First-principles data

r2SCAN on HSE06 geometries run on zircon (ZrSiO4), Y dopant on a Zr site, charge +1, spin 1, about C1 symmetry, nucleus: Y with 8 O at 2.20 to 2.61 Å, part of the defect, 2.61 Å from the atom with the most spin (remark: the isotropic part lacks core polarization) finished: ⁸⁹Y Fermi contact coupling a_iso = 0.68 MHz, anisotropic ⁸⁹Y hyperfine parameter b (A∥ = a + 2b) = 0.53 MHz
PBEsol on HSE06 geometries run on cubic Y2O3 (space group Ia-3), Zn on Y's site, charge +1, spin 1, on the Y site with 6 O at a mean 2.28 Å, about C2 symmetry, nucleus: Y with 6 O at 2.24 to 2.33 Å, 2.26 Å from the atom with the most spin, mean of 2 alike (remark: a lower, rearranged state exists; the isotropic part lacks core polarization) finished: ⁸⁹Y Fermi contact coupling a_iso = 3.53 MHz, anisotropic ⁸⁹Y hyperfine parameter b (A∥ = a + 2b) = 0.09 MHz
HSE06 hybrid DFT run on monoclinic HfO2 (space group P21/c, no. 14), pair made of an Y dopant on a Hf site and a Nb dopant on a Hf site, charge -1, spin 1/2, about C1 symmetry, nucleus: Y with 7 O at 2.17 to 2.36 Å, part of the defect, 3.3 Å from the atom with the most spin (remark: hardly checked against measurements for such a metal; the isotropic part lacks core polarization) finished: ⁸⁹Y Fermi contact coupling a_iso = -1.61 MHz, anisotropic ⁸⁹Y hyperfine parameter b (A∥ = a + 2b) = -0.17 MHz
r2SCAN on HSE06 geometries run on ordered Hf0.5Zr0.5O2 (space group Pc, no. 7), pair made of an Y dopant on a Zr site and a Ga dopant on a Hf site, polar orthorhombic phase, Hf and Zr in alternate (001) planes, charge -1, spin 1/2, about C1 symmetry, nucleus: Y with 8 O at 2.13 to 3.05 Å, part of the defect, 2.42 Å from the atom with the most spin (remark: this charge is never the stable one; the isotropic part lacks core polarization) finished: ⁸⁹Y Fermi contact coupling a_iso = 1.34 MHz, anisotropic ⁸⁹Y hyperfine parameter b (A∥ = a + 2b) = -0.49 MHz
DD-PBE0 on HSE06 geometries run on sapphire (Al2O3), pair made of an Y dopant on an Al site and a C dopant on an O site, charge -1, spin 1/2, about C1 symmetry, nucleus: Y with 5 O at 2.07 to 2.29 Å and 1 C at 2.20 Å, part of the defect, 2.2 Å from the atom with the most spin (remark: the isotropic part lacks core polarization) finished: ⁸⁹Y Fermi contact coupling a_iso = -94.2 MHz, anisotropic ⁸⁹Y hyperfine parameter b (A∥ = a + 2b) = -10.9 MHz
r2SCAN on HSE06 geometries run on wurtzite AlN (space group P63mc), Be on Al's site next to Y on Al's site, charge 0, spin 1/2, about C1 symmetry, nucleus: Y with 5 N at 2.13 to 2.87 Å, part of the defect, 2.19 Å from the atom with the most spin (remark: the isotropic part lacks core polarization) finished: ⁸⁹Y Fermi contact coupling a_iso = -33.5 MHz, anisotropic ⁸⁹Y hyperfine parameter b (A∥ = a + 2b) = -12.2 MHz
PBEsol on HSE06 geometries run on zircon-type HfSiO4, pair made of an Y dopant on a Hf site and a Si-on-Hf antisite defect, charge -2, spin 1/2, about C1 symmetry, nucleus: Y with 8 O at 2.18 to 2.39 Å, part of the defect, 3.2 Å from the atom with the most spin (remark: the isotropic part lacks core polarization) finished: ⁸⁹Y Fermi contact coupling a_iso = -1.50 MHz, anisotropic ⁸⁹Y hyperfine parameter b (A∥ = a + 2b) = -0.15 MHz